1. a-In-Zn-O (cation ratio In:Zn = 1:1), O atom (bonded to 2 In and 2 Zn; 2.62 Å from the defect) at an O vacancy (charge +2; the missing O was bonded to 2 In and 2 Zn; nearest metals Zn at 2.3 Å, In at 2.5 Å, In at 2.7 Å, Zn at 3.1 Å and Zn at 3.2 Å): DFT-r2SCAN (remark: not checked against measurements; a learned potential made the glass; without the cell's charged background, about 0.2 eV higher per unit of positive charge; with the core hole its sign may differ) initial-state O 1s binding-energy shift (relative to its element's mean in the defect-free film) 0.20 eV, initial-state O 1s binding-energy shift (relative to the same atom without the defect) 0.31 eV
2. atomic P adsorbed on Ni/Si-terminated NiSi(010) (axes b < a < c): r2SCAN+rVV10//rev-vdW-DF2 (remark: the same calculation in rev-vdW-DF2 missed its lab check) formation energy (against PH3(g) and H2(g)) -1.58 eV
3. H/GaN(0001), with the reaction site excluded from the H coverage, reaction In(CH3)3(g) + NH2* → NH(In(CH3)2)* + CH4(g) (exchange with a surface group; the two bonds swap partners) at a surface Ga atom, three-quarters of the surface atoms H-terminated, an adjacent Ga among them, A = 1.05 nm² per cell: transition-state theory on RPBE//r2SCAN+rVV10 (remark: not checked against measurements; a higher saddle may lie on the way; the saddle covers only a later part of the step; the surface rearranged as it relaxed) log10 of the rate of crossing the barrier in s⁻¹ (from the gas at 1 Torr, per free site, 700 °C) -3.8, log10 of the rate of crossing the barrier in s⁻¹ (from the gas at 1 Torr, per free site, 900 °C) -3.1, log10 of the rate of crossing the barrier in s⁻¹ (from the gas at 1 Torr, per free site, 1100 °C) -2.6, log10 of the rate constant of crossing the barrier in s⁻¹ (from an intermediate, 700 °C) 4.6, log10 of the rate constant of crossing the barrier in s⁻¹ (from an intermediate, 900 °C) 6.1, log10 of the rate constant of crossing the barrier in s⁻¹ (from an intermediate, 1100 °C) 7.2
4. AlMe2Cl adsorbed on 4H-SiC(000-1), with one H on each top C atom, molecular adsorption, coverage 1.02 nm⁻²: CCSD(T)-corrected RPA+rSE//r2SCAN+rVV10 (remark: not checked against measurements; the cluster correction is less sure than usual; counts from the monomer, though the vapour can be largely dimers) adsorption energy (negative if bound) -0.38 eV
5. an O vacancy in amorphous In-Zn oxide (In:Zn = 5:1), 174-atom sample no. 2: DFT-HSE06 (remark: a learned potential made the glass; not checked against measurements) long-range migration barrier from the deepest site (charge +2) 0.92 eV
6. clean and atomically smooth fcc Cu(111) surface, primitive in-plane cell: LAK + Boltzmann transport (remark: the same calculation in r2SCAN missed its lab check) diffuseness 1 - p of electron scattering (share of drift momentum lost, 0 if specular) 0.202, added resistivity times thickness per surface of a thick film 2.38 μΩ cm nm, diffuseness 1 - p of electron scattering (share of drift momentum lost, 0 if specular) (before relaxation) 0.202, added resistivity times thickness per surface of a thick film (if it were fully diffuse) 11.74 μΩ cm nm
7. non-crystalline In–Ga–Zn oxide with [In]:[Ga]:[Zn] = 3:2:1, O atom (bonded to 4 In at 2.12 to 2.30 Å), non-defective cell, melt-quench realization 2: HSE06 on r2SCAN geometries (remark: such values missed their lab check; a learned potential made the glass) quadrupole coupling C_Q of ¹⁷O -2.29 MHz
8. a-InGaZnO₄ at a low density of 5.53 g/cm³, Zn atom (bonded to 5 O; to 4 O without the defect; 2.41 Å from the defect) at interstitial H (charge -1; as a hydroxyl; nearest metals Zn at 2.4 Å, Ga at 2.5 Å, In at 2.5 Å, In at 2.8 Å and Ga at 3.2 Å): DFT-r2SCAN (remark: not checked against measurements; a learned potential made the glass; metals trap two of the electrons, and in HSE06 such forms are almost never as stable as charge +1; includes a lasting rearrangement of the glass; without the cell's charged background, about 0.2 eV higher per unit of positive charge; with the core hole its sign may differ) initial-state Zn 1s binding-energy shift (relative to its element's mean in the defect-free film) -0.51 eV, initial-state Zn 1s binding-energy shift (relative to the same atom without the defect) -0.46 eV